Q: What does Boltzmann transport with scattering in proportion to the density of states (r2SCAN's bands fitted to HSE06's, with spin-orbit coupling) give for Na2PtH4 (I4/mmm, tetragonal) (temperature: 600, bands: hse06, doping: 21)?
A: The Seebeck coefficient α with DOS-proportional scattering at a p-type doping level of 10²¹ cm⁻³ and 600 K is 148 uV/K.

Task: estimate the scattering in proportion to the density of states in r2SCAN with spin-orbit coupling result for K2NaP (F-43m, cubic) (temperature: 600, doping: 21).
Answer: Seebeck coefficient α with DOS-proportional scattering at a p-type doping level of 10²¹ cm⁻³ and 600 K 178 uV/K